Computed values

With HSE06, we obtain for C on N's site next to Mg on B's site in BN in F-43m (charge +1, spin 1/2, about C1 symmetry, nucleus: N with 3 B at 1.52 to 1.53 Å and 1 Mg at 1.93 Å, with the most spin) (remark: probably depends on the cell's size) a principal component of A(¹⁴N) with the smallest absolute value of -5.68 MHz, a nitrogen-14 hyperfine interaction tensor eigenvalue with the middle absolute value of -5.68 MHz, a largest-magnitude principal component of the nitrogen-14 hyperfine interaction of 59.3 MHz and a core-polarization contribution to the ¹⁴N isotropic hyperfine coupling constant of -21.7 MHz.

With HSE06, we obtain for Rh in an interstitial position in beta-Si3N4 (charge 0, spin 1/2, about C1 symmetry, nucleus: N with 3 Si at 1.74 to 1.76 Å and 1 Rh at 2.43 Å, 2.43 Å from the atom with the most spin) a principal component of A(¹⁴N) with the smallest absolute value of 1.88 MHz, a nitrogen-14 hyperfine interaction tensor eigenvalue with the middle absolute value of 2.04 MHz, a largest-magnitude principal component of the nitrogen-14 hyperfine interaction of 5.32 MHz and a core-polarization contribution to the ¹⁴N isotropic hyperfine coupling constant of -0.70 MHz.